When a (110)-oriented surface of InCoTi2 in C2/m (slab thickness = 9.0 Å) is calculated with r2SCAN+rVV10, the surface energy is 2.0 J/m2.
When a (110)-oriented surface of Co3Ti2Y in P4/mmm (slab thickness = 10.5 Å) is calculated with MACE-MPA-0 (machine-learned potential), the surface energy is 1.3 J/m2.
We ran optB88-vdW on a (010)-oriented surface of HfCu2S3 in P21/m (slab thickness = 3.6 Å) (remark: doubtful: it includes the strain energy of another functional's geometry) and found that its surface energy is 0.5 J/m2.
When a (100)-oriented surface of ordered Rb0.8K0.2F in I4/mmm (slab thickness = 7.9 Å) is calculated with HISS+SOC (remark: doubtful: it includes the strain energy of another functional's geometry), the surface energy is 0.3 J/m2.
When a (11-20)-oriented surface of ordered Mg0.25Zn0.75Te in P3m1 (slab thickness = 8.7 Å) is calculated with DFT-LDA (remark: doubtful: it includes the strain energy of another functional's geometry), the surface energy is 0.4 J/m2.
When the (010) surface of Pt7Cu5 in C2/m (4.0 Å film) is calculated with HSE (remark: doubtful: it includes the strain energy of another functional's geometry), the surface energy is 2.0 J/m2.
When the (110) surface of InCu3O2 in Cmce (6.9 Å film) is calculated with N12 (remark: doubtful: it includes the strain energy of another functional's geometry), the surface energy is 0.4 J/m2.
We ran HISS on the (100) surface of Rb2NiBr5 in I4mm (14.9 Å film) (remark: doubtful: it includes the strain energy of another functional's geometry) and found that its surface energy is 0.1 J/m2.
When a (010)-oriented surface of HfCu2Tl2Se4 in C2/m (slab thickness = 5.8 Å) is calculated with r²SCAN, the surface energy is 0.4 J/m2.
We ran WC on the (010) surface of Ga2AlAsSe3 in Cm (5.8 Å film) (remark: doubtful: it includes the strain energy of another functional's geometry) and found that its surface energy is 0.5 J/m2.
We ran r²SCAN on a (001)-oriented surface of AlCsTe2 in C2/c (slab thickness = 11.9 Å) and found that its surface energy is 0.3 J/m2.
We ran GGA-PBEsol on a (110)-oriented surface of InNiPtHf in F-43m (slab thickness = 9.0 Å) and found that its surface energy is 1.6 J/m2.
When a (11-20)-oriented surface of Al3InP2Sb2 in P3m1 (slab thickness = 8.3 Å) is calculated with GGA-PBEsol, the surface energy is 0.5 J/m2.
We ran HISS on a (10-10)-oriented surface of Co3FeY2 in P63/mmc (slab thickness = 4.4 Å) (remark: doubtful: it includes the strain energy of another functional's geometry) and found that its surface energy is 0.8 J/m2.
When the (100) surface of CePdAl3 in I4mm (8.5 Å film) is calculated with r²SCAN, the surface energy is 1.5 J/m2.
When a (110)-oriented surface of GaSrSb in Pnma (slab thickness = 8.3 Å) is calculated with PET-OMAD-S (machine-learned potential), the surface energy is 0.6 J/m2.
We ran PET-OMat-S (machine-learned potential) on the (100) surface of CeOsSi3 in I4mm (6.2 Å film) and found that its surface energy is 1.4 J/m2.
When a (100)-oriented surface of Ga3PAs2 in C2 (slab thickness = 11.8 Å) is calculated with DFT-LDA (remark: doubtful: it includes the strain energy of another functional's geometry), the surface energy is 0.9 J/m2.
When a (11-20)-oriented surface of NiCoFeMn in P3m1 (slab thickness = 7.3 Å) is calculated with BEEF-vdW (remark: doubtful: it includes the strain energy of another functional's geometry), the surface energy is 2.2 J/m2.
We ran PBEsol+U on a (100)-oriented surface of WMnGa2O8 in Cmmm (slab thickness = 9.5 Å) (remark: doubtful: it includes the strain energy of another functional's geometry) and found that its surface energy is 1.8 J/m2.
When the (100) surface of Zn2SnSiAs4 in I-42m (8.5 Å film) is calculated with PET-OMat-S (machine-learned potential), the surface energy is 0.7 J/m2.
We ran r2SCAN+SOC on a (110)-oriented surface of Au5Ta in P4/mmm (slab thickness = 6.2 Å) (remark: doubtful: it includes the strain energy of another functional's geometry) and found that its surface energy is 1.4 J/m2.
We ran GGA-PBEsol on the (001) surface of Pd5S2 in C2/c (8.0 Å film) and found that its surface energy is 1.0 J/m2.
When a (100)-oriented surface of Ag3MnS4 in I-42m (slab thickness = 8.4 Å) is calculated with r²SCAN, the surface energy is 0.4 J/m2.